First-principles data

Task: estimate the rev-vdW-DF2//r2SCAN+rVV10 result for tetrakis(dimethylamido)zirconium adsorbed on a full inhibitor layer of acetylacetone (enol) (bound by Hacac + OH* → C5H7O2* + H2O; 3.0 per nm²) on hydroxylated monoclinic ZrO2(-111), with 4.5 bridging OH per nm² (1.33 nm² cell) (remark: not checked against measurements).
Answer: molecular adsorption energy (negative if bound) -0.55 eV

Q: What does ωB97M-V//r2SCAN+rVV10 give for dicobalt hexacarbonyl tert-butylacetylene adsorbed on a full inhibitor layer of (dimethylamino)trimethylsilane (bound by SiMe3(NMe2) + H* → SiC3H9* + C2H7N; 0.7 per nm²) on methylated a-SiO2 representing SiOCH, with surface densities of 2.8 nm⁻² for Si-CH3 and 1.4 nm⁻² for OH (cell footprint 1.45 nm²) (remark: not checked against measurements; its electronic state is in doubt; one patch of a glass that a learned potential made; the slab may have a lower form)?
A: The molecular adsorption energy (negative if bound) is -0.90 eV.

Task: estimate the rev-vdW-DF2//r2SCAN+rVV10 result for Mo(CO)6 adsorbed on a full inhibitor layer of benzenethiol (bound by PhSH → C6H5S* + ½ H2; 2.8 per nm²), less one molecule per cell, on clean TiN(100) surface (cell footprint 1.78 nm²) (remark: not checked against measurements; its electronic state is in doubt).
Answer: molecular adsorption energy (negative if bound) -0.78 eV

Task: estimate the transition-state theory on r2SCAN+rVV10 result for the reaction AlEt3 → AlEt2* + Et* (AlEt3 = triethylaluminium) at a full inhibitor layer of butanethiol (bound by BuSH → C4H9S* + ½ H2; 6.1 per nm²) on W(110) (clean surface) (at a gas pressure of 10 Pa, in a 1.48 nm² simulation cell) (remark: not checked against measurements; from a constrained structure, not a true saddle; with estimated vibrations).
Answer: log10 of the prefactor of the reaction from the adsorbed state in s⁻¹ (250 °C) 10.1 and log10 of the rate constant of the reaction from the adsorbed state in s⁻¹ (250 °C) -33.5

Q: What does transition-state theory on optB88-vdW//r2SCAN+rVV10 give for the reaction Ta(NtBu)(NMe2)3 → Ta(NtBu)(NMe2)2* + NMe2* (Ta(NtBu)(NMe2)3 = (tert-butylimido)tris(dimethylamido)tantalum) at a full inhibitor layer of butanethiol (bound by BuSH → C4H9S* + ½ H2; 6.1 per nm²) on Cu(111) (clean surface) (at a gas pressure of 10 Pa, in a 1.48 nm² simulation cell) (remark: not checked against measurements; a higher saddle may lie on the way; a product has no bond to the surface, and might desorb; a surface atom is drawn up, over an unknown barrier; from a constrained structure, not a true saddle; includes a rearrangement of the surface; the product can fall back, so it assumes a further step that takes 1 s; with estimated vibrations)?
A: The log10 of the net rate per site in s⁻¹, ignoring competing reactions (150 °C) is -24.2, the log10 of the net rate per site in s⁻¹, ignoring competing reactions (250 °C) is -22.7 and the log10 of the net rate per site in s⁻¹, ignoring competing reactions (350 °C) is -21.6.

Q: What does rev-vdW-DF2//r2SCAN+rVV10 give for the reaction MoF6 → MoF5* + F* at a full inhibitor layer of 3-hexyne (bound by hexyne → C6H9* + ½ H2; 3.3 per nm²) on Mo(110) (clean surface) (cell footprint 1.54 nm²) (remark: not checked against measurements)?
A: The reaction energy (from the separated reactants to the adsorbed products) is -1.56 eV.

Q: What does r2SCAN+rVV10 give for the reaction HfCp2Cl2 → C10H9Cl2Hf* + H* (by C-H scission, with the H going to the surface's N; HfCp2Cl2 = dichlorobis(cyclopentadienyl)hafnium) on bare TaN(100), cubic phase, distorted (cell footprint 1.54 nm²) (remark: not checked against measurements; a structure isn't fully relaxed; the ideal slab's distortion is peculiar to this cell)?
A: The reaction energy (from the separated reactants to the adsorbed products, with the surface annealed) is -2.40 eV.

Q: What does rev-vdW-DF2//r2SCAN+rVV10 give for the reaction O-H* + Hf(OtBu)4 → O-Hf(OtBu)3* + tBuOH (Hf(OtBu)4 = tetrakis(tert-butoxo)hafnium) on OH-terminated amorphous InGaZnO4 (6.9 OH nm⁻²) (cell footprint 2.33 nm²) (remark: r2SCAN+rVV10 missed its lab check on barriers; includes a rearrangement of the surface; one patch of a glass that a learned potential made; the adsorbed molecule has a nearly broken bond; the slab has a lower form)?
A: The activation barrier (from the adsorbed state) is 0.19 eV.

Q: What does r2SCAN+rVV10 give for the reaction C8H20NSi* → CH2* + C7H18NSi* at a full inhibitor layer of (tert-butyl)(dimethylamino)dimethylsilane (bound by SiMe2(tBu)(NMe2) → SiC8H20N* + ½ H2; 1.9 per nm²) on bare Ru(0001) (1.57 nm² cell) (remark: other bonds change too)?
A: The Bader charge of the reacting Ru atom at the transition state is 0.11 e, the Bader charge of the reacting Si atom at the transition state is 2.56 e, the Bader charge of the reacting C atom at the transition state is -0.86 e and the Bader charge of the reacting N atom at the transition state is -1.39 e.

Task: estimate the optB88-vdW//r2SCAN+rVV10 result for the reaction Ru(EtCp)* + H2 → RuH(EtCp)* + H* (with that H on an atom that held the fragment) on β-Si3N4(0001) with 6.0 OH and 6.0 NH per nm², carrying the product of O-H* + Ru(EtCp)(dmpd) → O-Ru(EtCp)* + Hdmpd (cell footprint 1.50 nm²) (remark: not checked against measurements; the reference surface relaxed to a lower form; the slab has a lower form).
Answer: transition-state energy (relative to the separated reactants) 0.84 eV and reaction energy (from the separated reactants to the adsorbed products) 0.19 eV

Q: What does ωB97M-V//r2SCAN+rVV10 give for methoxo(methyl)bis(methylcyclopentadienyl)hafnium adsorbed on Cl-covered m-HfO2(-111) (terminal: 2.3 nm⁻², bridging: 6.9 nm⁻²) (cell footprint 1.31 nm²) (remark: not checked against measurements; includes the strain of a crowded layer)?
A: The molecular adsorption energy (negative if bound) is -0.89 eV.

Task: estimate the transition-state theory on optB88-vdW//r2SCAN+rVV10 result for the reaction Ru(EtCp)2 → C14H17Ru* + H* (by C-H scission; Ru(EtCp)2 = bis(ethylcyclopentadienyl)ruthenium) at a full inhibitor layer of (dimethylamino)trimethylsilane (bound by SiMe3(NMe2) + H* → SiC3H9* + C2H7N; 2.5 per nm²) on amorphous RuO2 film on Ru(0001) bearing 3.8 OH/nm² (model of the native oxide on Ru) (at a gas pressure of 10 Pa, in a 1.57 nm² simulation cell) (remark: not checked against measurements; from a constrained structure, not a true saddle; its electronic state is in doubt; one patch of a glass that a learned potential made; with estimated vibrations).
Answer: log10 of the rate constant of the reaction from the adsorbed state in s⁻¹ (250 °C) -12.8 and log10 of the forward rate per site in s⁻¹, ignoring the reverse reaction (250 °C) -18.9

Task: estimate the r2SCAN+rVV10 result for the reaction Si-H* + MoOCl4 → Si-(MoOCl4·H)* on Si(100)-(2×1), with one NH2 and one H on each dimer, and every NH2 on the same side of the row (1.18 nm² cell).
Answer: H-Mo distance at the transition state (a bond that the reaction forms) 1.93 Å, O-Si distance at the transition state (a bond that the reaction forms) 2.18 Å, Si-H distance at the transition state (a bond that the reaction breaks) 1.57 Å and lower bound on the transition state's imaginary frequency 174 cm-1

Task: estimate the transition-state theory on rev-vdW-DF2//r2SCAN+rVV10 result for tetrakis(ethylmethylamido)hafnium adsorbed on Si0.5Ge0.5(100)-2×1 surface with one hydrogen atom bonded to each end of every dimer (cell footprint 1.22 nm²) (remark: not checked against measurements; crowded by its periodic images; one random arrangement of the alloy).
Answer: Arrhenius activation energy of molecular desorption (250 °C) 0.69 eV, log10 of the rate constant of molecular desorption in s⁻¹ (150 °C) 11.2 and log10 of the rate constant of molecular desorption in s⁻¹ (250 °C) 12.8

Task: estimate the rev-vdW-DF2//r2SCAN+rVV10 result for the reaction O-[C10H23Si]* + MoO2Cl2 → O-MoOCl2(O[C10H23Si])* at a full inhibitor layer of (dimethylamino)dimethyl(octyl)silane (bound by SiMe2(nOct)(NMe2) + H* → SiC10H23* + C2H7N; 2.7 per nm²) on OH-terminated amorphous Al2O3 (7.2 OH nm⁻²) (cell footprint 1.11 nm²) (remark: not checked against measurements; an unconfirmed saddle; one patch of a glass that a learned potential made; the slab has a lower form).
Answer: transition-state energy (relative to the separated reactants) 0.85 eV and activation barrier (from the adsorbed state) 1.43 eV

Q: What does optB88-vdW//r2SCAN+rVV10 give for the reaction O-H* + Ru(EtCp)2 → O-Ru(EtCp)* + EtCpH (Ru(EtCp)2 = bis(ethylcyclopentadienyl)ruthenium) at a full inhibitor layer of 3-hexyne (bound by hexyne + H* → C6H11*; 2.7 per nm²), less one molecule per cell, on Mo native oxide, modeled as a-MoO3 with 4.1 OH/nm² (cell footprint 1.46 nm²) (remark: not checked against measurements; one patch of a glass that a learned potential made)?
A: The reaction energy (from the separated reactants to the adsorbed products) is -0.53 eV.